Simulation summary

antiferrodistortive strontium titanium trioxide, Sr-site Mg, 1 out of 8 / DFT-PBEsol / substitution energy 2.79 eV
Sr2OTe (space group Cmcm, no. 63), Te-site Br, 1 out of 8 / DFT-PBEsol (remark: doubtful) / net spin moment of the cell 0.332 μB / largest spin moment on one atom 0.005 μB